First-principles data

HSE06 (on a learned potential's structures, which DFT didn't relax again where its forces were small, with any size correction from that potential's own relaxations, and in HSE06's lattice) run on Mg10Ni3O16 (space group C2/m, monoclinic), ion: Cu, by: interstitial, directions: 1 finished: HSE06-calculated migration energy E_m of Cu_i along the easiest route = 2.68 eV